| Compound | Symmetry | Functional | r2SCAN E_g w/ SOC [eV] |
|---|---|---|---|
| Zr2MoO4(PO4)2 | Pbcn | r2SCAN + SOC | 3.64 |
| NaHfO(AsO4) | C2/c | r2SCAN + SOC | 3.82 |
| C4H12AuN | P4/nmm, No. 129 | r2SCAN + SOC | 3.42 |
| C8H6BrIN2O3 | P-1 | r2SCAN + SOC | 2.01 |
| silver zinc gallium sulfide (AgZnGaS3) | Cm, No. 8 | r2SCAN + SOC | 1.27 |
| C32H24N2O2 | P-1, No. 2 | r2SCAN + SOC | 2.57 |
| Al2GeSe4 | Cccm, No. 66 | r2SCAN + SOC | 1.75 |
| potassium hexafluorostannate | P-3m1, No. 164 | r2SCAN + SOC | 6.43 |
| cesium potassium protactinium fluoride (Cs2KPaF8) | I-4m2, No. 119 | r2SCAN + SOC | 4.83 |
| CaV2O2F8 | C2/m, No. 12 | r2SCAN + SOC | 3.63 |
| C15H13BrN2 | P-1, No. 2 | r2SCAN + SOC | 3.28 |
| Sc3BS6 | Cmc2_1, No. 36 | r2SCAN + SOC | 1.73 |
| lithium strontium antimonide (LiSrSb) | Pnma, No. 62 | r2SCAN + SOC | 0.87 |
| RbInPo2 | I4/mcm, No. 140 | r2SCAN + SOC | 0.46 |
| radium calcium chloride (RaCaCl4) | P2/c, No. 13 | r2SCAN + SOC | 5.90 |
| TaNS | R-3m, No. 166 | r2SCAN + SOC | 0.97 |
| C14H16NiO2P2Se4 | P-1, No. 2 | r2SCAN + SOC | 1.40 |
| KTl5Cl6 | C2/m | r2SCAN + SOC | 2.80 |
| sodium silver calcium chloride (NaAgCaCl4) | Imma, No. 74 | r2SCAN + SOC | 3.85 |
| ThMgIr2H6 | R-3m | r2SCAN + SOC | 0.50 |
| CsTlGeF6 | P312, No. 149 | r2SCAN + SOC | 4.90 |
| Rb3Y2(BO3)3 | Pna21 | r2SCAN + SOC | 4.92 |
| C12H14N2O4S | Pc, No. 7 | r2SCAN + SOC | 3.04 |
| lithium magnesium indium fluoride (LiMgInF6) | P4_2nm, No. 102 | r2SCAN + SOC | 6.14 |
| Ra2GeF8 | C2/m, No. 12 | r2SCAN + SOC | 6.59 |
| radium magnesium fluoride (Ra2MgF6) | I4/mmm, No. 139 | r2SCAN + SOC | 7.29 |
| C13H11NO3S | P-1, No. 2 | r2SCAN + SOC | 3.78 |
| Sr3SnTe4 | P4/mmm | r2SCAN + SOC | 0.86 |
| C21H15ClO2S | P-1, No. 2 | r2SCAN + SOC | 2.59 |
| cesium lithium indium bromide (CsLiInBr3) | P2_1/m, No. 11 | r2SCAN + SOC | 3.28 |
| C12H19N3O3 | P2_1, No. 4 | r2SCAN + SOC | 4.45 |
| SrMgSF2 | P4mm | r2SCAN + SOC | 3.92 |